Relaxed structures from a DFT study of the reaction Pt(CH2CHCH2)2* → Pt(CH2CHCH2)(CH2CHCH)* + H* on Si-terminated PtSi(011) (axes b < a < c) precovered with 5.7 I per nm²

They can include metastable forms and reference structures, such as a clean host or a free molecule. Learned potentials proposed many of the starting structures, and made any amorphous part.

A slab (I9Pt48Si48), relaxed in rev-vdW-DF2 with the first 48 atoms held:
105
Lattice="13.2958 0 0 -5.9615 11.8844 0 0 0 25" pbc="T T F"
Si 6.135 1.099 6
Si 12.101 1.52 6
Si 1.321 4.07 6
Si 7.286 4.491 6
Si -3.494 7.041 6
Si 2.472 7.462 6
Si 4.988 10.012 6
Si -2.342 10.433 6
Pt 3.877 0.831 6.859
Pt 8.06 2.352 6.859
Pt -0.938 3.802 6.859
Pt 3.245 5.323 6.859
Pt 7.544 6.773 6.859
Pt -1.569 8.294 6.859
Pt 2.729 9.744 6.859
Pt 6.912 11.265 6.859
Pt 10.164 0.376 7.21
Pt 1.167 1.826 7.21
Pt 5.35 3.347 7.21
Pt 9.648 4.797 7.21
Pt 0.535 6.318 7.21
Pt 4.834 7.768 7.21
Pt -4.279 9.289 7.21
Pt 0.019 10.739 7.21
Si 7.906 0.108 8.069
Si 10.422 2.658 8.069
Si 3.091 3.079 8.069
Si 5.607 5.629 8.069
Si -1.723 6.051 8.069
Si 0.793 8.601 8.069
Si 6.758 9.022 8.069
Si -4.021 11.572 8.069
Si 4.608 0.151 9.099
Si 7.124 2.701 9.099
Si -0.206 3.122 9.099
Si 2.31 5.672 9.099
Si 8.275 6.093 9.099
Si -2.505 8.643 9.099
Si 3.461 9.065 9.099
Si 5.977 11.615 9.099
Pt 0.567 0.984 9.958
Pt 4.866 2.433 9.958
Pt 9.049 3.955 9.958
Pt 0.051 5.405 9.958
Pt 4.234 6.926 9.958
Pt 8.533 8.376 9.958
Pt -0.58 9.897 9.958
Pt 3.719 11.347 9.958
Pt 6.94 0.469 10.267
Pt 11.181 1.984 10.288
Pt 2.131 3.431 10.268
Pt 6.364 4.931 10.272
Pt -2.675 6.405 10.285
Pt 1.538 7.903 10.314
Pt 5.791 9.384 10.257
Pt -3.261 10.868 10.272
Si 2.861 1.29 11.091
Si 8.931 1.652 11.084
Si 4.123 4.617 11.081
Si 6.519 7.242 11.079
Si -0.698 7.576 11.127
Si 1.699 10.215 11.102
Si 7.786 10.564 11.081
Si -1.958 4.28 11.169
Si 0.729 4.597 12.22
Si 9.194 7.583 12.245
Si -0.435 1.239 12.283
Si 5.55 1.626 12.29
Si 8.023 4.178 12.272
Si 3.212 7.153 12.283
Si -1.588 10.148 12.282
Si 4.39 10.551 12.265
Pt 9.971 5.329 13.013
Pt 5.206 8.349 13.038
Pt 10.539 0.981 13.059
Pt 1.56 2.397 13.06
Pt 5.704 3.942 13.063
Pt -3.946 9.889 13.066
Pt 0.417 11.308 13.064
Pt 3.583 0.426 13.187
Pt 7.863 1.899 13.186
Pt 3.038 4.871 13.176
Pt 7.234 6.381 13.174
Pt 0.889 6.861 13.169
Pt -1.772 7.917 13.191
Pt 2.442 9.332 13.182
Pt 6.687 10.829 13.168
Pt -1.176 3.428 13.287
Si 1.298 0.175 14.116
Si 3.841 2.714 14.118
Si 9.837 3.13 14.132
Si 4.969 6.12 14.115
Si 7.459 8.671 14.098
Si 2.707 11.624 14.108
Si 0.186 9.075 14.154
Si -0.39 5.353 14.55
I -2.429 6.608 15.612
I 3.512 11.078 16.387
I 0.591 0.503 16.457
I 4.455 2.23 16.464
I 9.019 3.287 16.473
I 4.334 6.472 16.471
I 7.846 8.374 16.535
I -0.233 9.611 16.541
I 0.734 4.639 16.653
